{"formula": "Ba₃Sr₂Pb₂Te₄", "sg": "R-3m", "xc": "optB86b-vdW", "cell volume per atom [Å^3/atom]": 39.1}
{"formula": "Fe₈Rh₃Pd", "sg": "P4/mmm", "xc": "r²SCAN", "cell volume per atom [Å^3/atom]": 12.9}
{"formula": "SrGeO₂", "sg": "P1", "xc": "r²SCAN", "cell volume per atom [Å^3/atom]": 16.6}
{"formula": "ZrSeF₂", "sg": "P4/nmm", "xc": "r2SCAN+rVV10", "cell volume per atom [Å^3/atom]": 15.8}
{"formula": "In5Si2", "sg": "Cmcm", "xc": "r²SCAN", "cell volume per atom [Å^3/atom]": 24.8}
{"formula": "hexagonal Ge₂Sb₂Te₅", "sg": "P-3m1", "xc": "rev-vdW-DF2", "cell volume per atom [Å^3/atom]": 30.7}
{"formula": "Ta₆Co₆Al", "sg": "R-3m", "xc": "r²SCAN", "cell volume per atom [Å^3/atom]": 13.7}
{"formula": "NaNbN2", "sg": "R-3m", "xc": "r²SCAN", "cell volume per atom [Å^3/atom]": 11.9}